Simulation summary

anatase TiO₂ (No. 141), Ag substituting for Ti (Ag_Ti) by r2SCAN with HSE06 band edges (remark: such peaks were too low in GaN) → emission peak if radiative (hole capture at charge -2) 1.19 eV
rutile SnO₂, C substituting for O (C_O) by r2SCAN with HSE06 band edges (remark: an unsure finite-size correction; such peaks were too low in GaN) → emission peak if radiative (electron capture at charge +6) 1.14 eV
diamond (C), substitutional Au impurity (Au_C) by r2SCAN with HSE06 band edges (remark: such peaks were too low in GaN) → emission peak if radiative (electron capture at charge +1) 3.31 eV
tetragonal perovskite BaTiO₃, As substituting for Ba (As_Ba) by r2SCAN with HSE06 band edges (remark: the perfect host is probably unstable at 0 K; such peaks were too low in GaN) → emission peak if radiative (electron capture at charge +2) 1.38 eV
4H-SiC (No. 186), Mn substituting for Si (Mn_Si), site 2a, first coordination shell 4 × C, average site–C distance 1.88 Å by r2SCAN with HSE06 band edges (remark: such peaks were too low in GaN; this method missed its lab check on levels) → emission peak if radiative (electron capture at charge +1) 1.28 eV
ZnInGaO4 (R3m), Au on Zn's site by r2SCAN with HSE06 band edges (remark: such peaks were too low in GaN; this method missed its lab check on levels) → emission peak if radiative (hole capture at charge 0) 1.07 eV
wurtzite CdS (P63mc), interstitial Al by r2SCAN+rVV10 with HSE06 band edges (remark: a lower state may be missing; the guest may have taken a host atom's site; an unsure finite-size correction; a charge may not be stable; such peaks were too low in GaN) → emission peak if radiative (hole capture at charge +2) 0.97 eV
InAl₇N₈ (No. 8), P substituting for N (P_N), chemically ordered alloy, 2a site, 4 Al neighbors, mean bond length 1.94 Å by r2SCAN with HSE06 band edges (remark: such peaks were too low in GaN) → emission peak if radiative (electron capture at charge +1) 2.75 eV
HfZrO₄ (No. 65), interstitial C (Cᵢ) by r2SCAN with HSE06 band edges (remark: a lower state may be missing; such peaks were too low in GaN) → emission peak if radiative (hole capture at charge 0) 1.57 eV
tetragonal PbTiO3 (P4mm), P on O's site, on the 1b site with 1 Ti neighbours at a mean 1.76 Å by r2SCAN with HSE06 band edges (remark: such peaks were too low in GaN; this method missed its lab check on levels) → emission peak if radiative (electron capture at charge 0) 1.13 eV
trigonal YOF, interstitial Zn (Znᵢ) by r2SCAN with HSE06 band edges (remark: a lower state may be missing; such peaks were too low in GaN) → emission peak if radiative (hole capture at charge 0) 2.78 eV
cristobalite-like GeSe2 (I-42d), Cr on Ge's site by r2SCAN+rVV10 with HSE06 band edges (remark: such peaks were too low in GaN; this method missed its lab check on levels) → emission peak if radiative (hole capture at charge -1) 0.88 eV